Calculated properties

formula & symmetry & system & theory & remark & net magnetic moment [μB per atom] \\
\hline
Cs$_{2}$KMoBr$_{4}$Cl$_{2}$ & I4/mmm & - & optPBE-vdW & - & 0.30 \\
Ag$_{2}$CoAlS$_{4}$ & C2 & - & DFT-HSE06 & - & 0.25 \\
Y$_{3}$NpSb$_{4}$ & Pm$\bar{3}$m & - & DFT-r2SCAN & - & 0.48 \\
LaCoNiAs$_{2}$ & I$\bar{4}$m2 & (100) surface, 8.1 Å film & DFT-r2SCAN & - & 0.24 \\
MgNi$_{3}$ & P6$_{3}$/mmc & (0001) surface, 8.2 Å film & SOGGA & doubtful & 0.35 \\
Sc4Mn4PbSi3 & I4mm & - & DFT-HSE06 & - & 1.29 \\
VPd6CuAu & Cm & - & DFT-HSE06 & - & 0.23 \\
FeCoNi & P4/mmm & (110) surface, 6.9 Å film & optPBE-vdW & - & 1.70 \\